1. antiperovskite InTi₃N, bismuth replacing indium (Bi_{In}), sublattice concentration 1/8: r²SCAN+rVV10 (remark: doubtful: the moment doesn't fit the electron count, so bands are partly filled on this k-mesh) total spin moment m_s of the cell 1.492 μB, largest on-site spin moment 0.505 μB
2. YPtAg2 (I4/mmm), (100) surface, 6.0 Å film: DFT-PBEsol γ_surf 1.61 J/m2
3. V₃Pd₄ intermetallic (P6/mmm), neutral palladium-on-vanadium antisite (Pd_{V}), periodic cell with 28 atoms: DFT-PBEsol density of states N(E) averaged over approximately E_F ± 0.4 eV 0.865 states/eV per atom
4. Ti₂Pt₆CuAg₃ intermetallic (Cm): DFT-PBEsol cell volume per atom 15.0 Å3/atom